amorphous SiO2 with 4.1 OH per nm², reaction [C4H12NSi]* + Ru(C6H6)(chd) → [C4H12NSi]Ru(C6H6)* + chd (Ru(C6H6)(chd) = (benzene)(1,3-cyclohexadiene)ruthenium) at a full inhibitor layer of bis(dimethylamino)dimethylsilane (bound by SiMe2(NMe2)2 + H* → SiC4H12N* + C2H7N; 2.1 per nm²), less one molecule per cell,, 1.45 nm² cell, gas at 10 Pa; transition-state theory on HSE06-D3(BJ)//r²SCAN+rVV10 (remark: not checked against measurements; a spectator ligand has slipped on or left its metal; an unconfirmed saddle; one patch of a glass that a learned potential made; the reference layer relaxed to a lower form; the slab has a lower form; with estimated vibrations); log10 of the net rate per site in s⁻¹ at 150 °C, ignoring competing reactions: -25.6; log10 of the net rate per site in s⁻¹ at 250 °C, ignoring competing reactions: -21.0; log10 of the net rate per site in s⁻¹ at 350 °C, ignoring competing reactions: -17.9